Simulation summary

Calculations on polar orthorhombic (Pca21) ZrO2 with Y on 12.5% of the cation sites and compensating vacancies on 3.12% of the O sites, with the dopants clustered on neighbouring sites (stress-free, Zr28Y4O62 cell, single domain, axis 1 the long one and 3 along the polarization as counted from fluorite) with DFT (LDA) (remark: not checked against measurements; the polar phase is strongly distorted) yield an elastic constant C11 of 356 GPa, an elastic constant C22 of 407 GPa, an elastic constant C33 of 403 GPa, an elastic constant C23 of 147 GPa, an elastic constant C13 of 126 GPa and an elastic constant C12 of 149 GPa. Calculations on Mg-Hf co-doped wurtzite GaN with 16.7% Mg and 16.7% Hf on the cation sites ((0001) film at +2% biaxial strain, one quasi-random Ga32Mg8Hf8N48 cell, single domain) with DFT (LDA) (remark: not checked against measurements) yield an elastic constant C11 of 268 GPa, an elastic constant C12 of 117 GPa, an elastic constant C13 of 109 GPa, an elastic constant C33 of 203 GPa and an elastic constant C44 of 84 GPa. With DFT (LDA), we obtain for Lu- and Ta-codoped o-Hf0.5Zr0.5O2 (Pca2₁), Lu at 3.12% and Ta at 3.12% of the cation sublattice (stress-free, one quasi-random Hf15Zr15LuTaO64 cell, single domain, axis 1 the long one and 3 along the polarization as counted from fluorite) (remark: not checked against measurements) an elastic constant C11 of 412 GPa, an elastic constant C22 of 404 GPa, an elastic constant C33 of 384 GPa, an elastic constant C23 of 136 GPa, an elastic constant C13 of 131 GPa and an elastic constant C12 of 168 GPa. With DFT (PBEsol), we obtain for polar orthorhombic (Pca21) HfO2 with Gd on 6.25% of the cation sites and compensating vacancies on 1.56% of the O sites ((111) film at -1% biaxial strain, one quasi-random Hf30Gd2O63 cell, single domain, axis 1 the long one and 3 along the polarization as counted from fluorite) (remark: not checked against measurements) an elastic constant C11 of 389 GPa, an elastic constant C22 of 384 GPa, an elastic constant C33 of 378 GPa, an elastic constant C23 of 132 GPa, an elastic constant C13 of 128 GPa and an elastic constant C12 of 161 GPa.